Simulation summary

In8Al2P8BiSb (Pm, monoclinic) ((010) in-plane biaxial strain of +1%) was studied in HSE, where its computed band-gap energy equals 0.42 eV.
ordered NbReS3.5Te0.5 (Pm, monoclinic) was studied in r2SCAN+D3(BJ), where its Hill shear modulus equals 36.70 GPa, its aggregate Young's modulus Y (VRH) equals 89.82 GPa and its Hill-averaged Poisson ratio equals 0.224.
Tl2NiV3O8 (R-3m) was studied in PBE+U, where its cell parameter a equals 6.344 angstrom and its unit-cell edge length c equals 15.52 angstrom.
Within DFT-LDA, C18H12P4 (P-1, triclinic) (at 2 gigapascals) is found to have a reciprocal of the direction-averaged inverse hole effective mass of 0.748 mₑ.
ordered Sn0.1Si0.4Ge0.5 (Imm2, orthorhombic) (sheared by +6.75% between the [100] and [001] axes) was studied in GGA-PBEsol, where its strain energy E_s equals 19.49 meV/atom and its stress in shear equals 4.048 GPa.
In the lab, unstrained MgTe (zincblende, F-43m) shows a band gap of 3.4 eV (direct, low temperature). MgTe (magnesium telluride) (F-43m, cubic) (uniaxial ε_[111] = -4.5%, ε_⊥ = 0) was studied in r²SCAN, where its computed band-gap energy equals 2.91 eV.
GaCo6Fe5 (Cmmm, orthorhombic) (sheared by +1.5% between the [001] and [010] axes) was studied in r²SCAN, where its electronic density of states near the Fermi level (within about 0.4 eV) equals 0.274 states/eV per atom, its degree of spin polarisation around E_F equals 9.14 %, its max. atomic spin moment m_s equals 3.093 μB, its strain energy E_s equals 1.192 meV/atom and its stress in shear equals 2.226 GPa.
Within DFT-LDA, SO3 (sulfur trioxide) (P-421c, tetragonal) is found to have a computed band-gap energy of 5.82 eV.